{"compound": "antifluorite Li2S", "method": "DFT (PBEsol)", "calculated minimum direct band gap [eV]": 4.21}
{"compound": "TlIn5Se8", "space_group": "C2/m", "method": "HSE06 hybrid DFT", "calculated minimum direct band gap [eV]": 1.92}